Simulation summary

We ran RPBE ΔSCF on r²SCAN+rVV10 geometries on a surface Ta atom (bonded to 5 N, and to O of the adsorbate; 0.7 Å below the adsorbate-free surface's top heavy atom) beside intact adsorbed H2O on clean c-TaN(100) with a distorted structure (at a coverage of 0.65/nm²) (remark: its lab check passed, but had no case like this; the thin slab distorts; the surface is metastable, as it has a lower form; the slab is probably too thin, so it may be 0.4 eV off; at best metastable, as a reacted form is lower) and found that its core-level Ta 4f7/2 binding-energy shift (relative to the substrate's own line) is -0.14 eV.